Simulation summary

Crystal & Symmetry & System & Theory & Remark & Dissociation barrier of adsorbed NH3 with the functional used in this calculation [eV] \\
\hline
Ce3Ni3Sb4 & I-43d & (110) surface & r2SCAN+rVV10 & on (110), N next to Ce and Ni, H to Ni & 0.89 \\